First-principles data

Calculations on the gas-phase reaction Li(iPr-amd) + H2O → Li(OH) + HiPr-amd (iPr-amd: N,N'-diisopropylacetamidinato) with ωB97M-V//PBE0-D3(BJ) (remark: not checked against measurements; the saddle lies below the separated products; the reactants first form a complex; the barrier from the reactants' complex may be much higher) yield a one-step barrier height in enthalpy at 298 K with respect to the free reactants of -63.6 kJ/mol, a one-step free-energy barrier at T = 298 K and p = 1 bar, measured from the isolated reactants of -16 kJ/mol, a one-step free-energy barrier at T = 500 K and p = 1 bar, measured from the isolated reactants of 16 kJ/mol and a one-step free-energy barrier at T = 700 K and p = 1 bar, measured from the isolated reactants of 49 kJ/mol.

Calculations on the v_B-v_N associate in h-boron nitride (space group P6₃/mmc, No. 194) (at the measured lattice, charge -1, spin 1/2, about C2v symmetry, nucleus: B with 3 N at 1.39 to 1.47 Å, 1.39 Å from the atom with the most spin, mean of 2 alike) with HSE06 (remark: in a test radical the isotropic part was over 25% off the all-electron value) yield a ¹¹B Fermi contact term A_iso of -8.39 MHz and a ¹¹B anisotropic hyperfine constant b (A∥ = a + 2b) of 3.33 MHz.

With LDA, we obtain for the rutile modification of TiO₂ ((001) epilayer at 50% of the pseudomorphic strain on MoO₂, SG I-4) (remark: not checked against measurements) an energy of the strained cell relative to the stress-free cell of 56.1 meV per formula unit, a mean biaxial stress (negative if compressive) of 9.1 GPa and an in-plane biaxial strain (tensile positive) of 2.89 %.

With rev-vdW-DF2//r2SCAN+rVV10, we obtain for the reaction Hf(NMe2)4 → Hf(NMe2)3* + NMe2* (Hf(NMe2)4 = tetrakis(dimethylamido)hafnium) at a full inhibitor layer of (dimethylamino)trimethylsilane (bound by SiMe3(NMe2) → SiC5H14N* + ½ H2; 2.0 per nm²), less one molecule per cell, on bare Co(0001) surface (lateral cell area: 1.47 nm²) (remark: not checked against measurements; the inhibitors move aside, over an unknown barrier) an energy change of reaction from isolated reactants to adsorbed products of -1.55 eV.

Calculations on an O atom (bonded to 2 Ga and 1 Zn; 3.99 Å from the defect) at interstitial H (charge -1; as a hydroxyl; nearest metals Ga at 2.4 Å, Ga at 2.4 Å, Ga at 2.5 Å, Ga at 2.5 Å and Ga at 2.6 Å) in amorphous Ga-Zn oxide (Ga:Zn = 2:1) with r2SCAN (remark: not checked against measurements; a learned potential made the glass; metals trap two of the electrons, and in HSE06 such forms are almost never as stable as charge +1; without the cell's charged background, about 0.2 eV higher per unit of positive charge; with the core hole its sign may differ) yield an initial-state contribution to the O 1s binding energy shift from the average over O atoms in the defect-free film of 0.14 eV and an initial-state contribution to the O 1s binding energy shift, referenced to the same atom with no defect present of 0.06 eV.

With r2SCAN on r2SCAN+rVV10 geometries, we obtain for a C atom (bonded to 3 H and C) of intact adsorbed acetic acid on clean (-111)-oriented monoclinic HfO₂ surface (coverage = 0.76/nm2) (remark: at best metastable, as a reacted form is lower) an atoms-in-molecules (AIM) charge on C in the ground state of 0.03 e, a q_Bader(C) with the core hole (hole charge included) of -1.09 e and a Bader electron gain ΔN of the adsorbate in response to core ionization (overestimates the transferred charge) of 0.21.

With B3LYP-D4/C-PCM with no outer waters, we obtain for [InCl(H₂O)₅]²⁺ in aqueous solution (octahedral, spin multiplicity 1) a highest normal-mode frequency (harmonic) of 3798 cm⁻¹.

Calculations on B-doped wurtzite AlN with B on 8.33% of cation sites ((0001) film, -2% epitaxial strain, one Al₄₄B₄N₄₈ SQS supercell) with r2SCAN+rVV10 yield a mass per unit volume of 3.405 g/cm^3, an effective frequency of polar phonons polarized perpendicular to c of 713 cm⁻¹ and an effective frequency of polar phonons polarised along c of 639 cm⁻¹.

With r2SCAN+rVV10, we obtain for wurtzite AlN co-doped with Zn (8.33% of cation sites) and Hf (8.33% of cation sites) (stress-free, Al₄₀Zn₄Hf₄N₄₈ SQS supercell, one configuration) a longitudinal acoustic velocity along c (open circuit) of 9.02 km/s.

Calculations on a Ga atom (bonded to 4 O; to 5 O without the defect; 2.60 Å from the defect) at an O vacancy holding one H (charge -1; as H on metal; the missing O was bonded to 1 In, 2 Ga and 1 Zn; nearest metals Zn at 1.6 Å, In at 2.0 Å, Ga at 2.3 Å, In at 3.2 Å and Ga at 3.4 Å) in amorphous InGaZnO4 of low density (5.24 g/cm³) with r2SCAN (remark: not checked against measurements; a learned potential made the glass; it may ionize in a larger cell; metals trap two of the electrons, and in HSE06 such forms are almost never as stable as charge +1; without the cell's charged background, about 0.2 eV higher per unit of positive charge; with the core hole its sign may differ) yield an initial-state contribution to the Ga 1s binding energy shift from the average over Ga atoms in the defect-free film of -0.06 eV and an initial-state contribution to the Ga 1s binding energy shift, referenced to the same atom with no defect present of 0.03 eV.

With r2SCAN, we obtain for B replacing Si at the coincidence-lattice interface between Si-terminated CoSi₂(111) and β-Si₃N₄(0001) (substitutional on Si (0.7 Å from the interface plane, one solute per 0.49 nm²), 4:1 commensurate cells, misorientation 0°, Si₃N₄ strains -1.2% and -1.2%) (remark: not checked against measurements; an idealized interface, with no sites tried inside the Si3N4) an energy change on moving the solute from a substitutional site in bulk CoSi₂ to the segregation site of -0.49 eV.

With r2SCAN+rVV10, we obtain for a freestanding Hf₀.₅Zr₀.₅O₂ membrane with (110) faces and 8 cation layers, derived from the polar oIII polymorph (Pca2_1) ([001] polar axis, Hf and Zr on alternating atomic planes, H₂O adsorbed on both surfaces at 3 per 37 Å² each) (remark: not checked against measurements; sensitive to the arrangement of H; the k-mesh can miss a band edge) an electron affinity E_vac − E_C (bulk E_C, avg. of both faces) of 1.27 eV.

Calculations on imidazole adsorbed on bare Mo(110) (molecular adsorption, coverage 0.89 nm⁻²) with rev-vdW-DF2 (remark: the same calculation in r2SCAN+rVV10 missed its lab check) yield an E_ads (negative for stable adsorption) of -2.34 eV.

Calculations on the transformation of H₂O₂ plus SiH₂(OH)(SiH₂F) into H₂O plus SiH₂(OH)(OSiH₂F) under aqueous conditions (solutes in molecular (undissociated) form, 1 M in pure water, implicit solvation only) with r2SCAN-D4/SMD//B3LYP-D4 (remark: checked against only a few measurements) yield a reaction Gibbs energy Δ_rG at 25 °C of -560.9 kJ/mol.

With r2SCAN, we obtain for Siᵢ in 4H-carborundum (space group P6₃mc, No. 186) (4H phase, q = 0, Si lattice site with 4 Si–C distances of 1.89–1.90 Å) (remark: such values missed their lab check; the frozen core may make Si's shifts 10 to 20% too large) an initial-state chemical shift of the silicon 2p binding energy for one atom 1.0 Å from the centre of the defect, referenced to the perfect lattice of -0.58 eV, an initial-state chemical shift of the silicon 2p binding energy for one atom 1.1 Å from the centre of the defect, referenced to the perfect lattice of -0.44 eV, an initial-state Si 2p core-level binding energy shift relative to the pristine crystal, averaged over 3 atoms at 2.9 Å from the defect center (lower value of 2 inequivalent site types at that distance) of 0.20 eV, a Si 2p BE(defective) − BE(pristine), initial state only, single atom, higher-valued of 2 kinds of site at 2.9 Å from the defect centre of 0.23 eV, a Si 2p binding energy shift from the defect-free crystal in the initial-state approximation, for one atom 3.3 Å from the defect centre (lower value of 2 site types at this distance) of 0.09 eV and a silicon 2p initial-state chemical shift in binding energy, referenced to the perfect lattice and averaged over the 2 atoms in the higher-valued of 2 distinct sets lying 3.3 Å from the centre of the defect of 0.23 eV.

Calculations on 3C-SiC (space group F-43m) doped with 1.8×10²¹ cm⁻³ P occupying 3.7% of the C sites (periodically repeated neutral dopants, lattice constants fixed at the undoped r2SCAN values, no SOC) with r2SCAN (remark: the same calculation in HSE06 missed its lab check) yield a calculated bandgap shift upon doping, measured between the host-like band edges of -0.138 eV.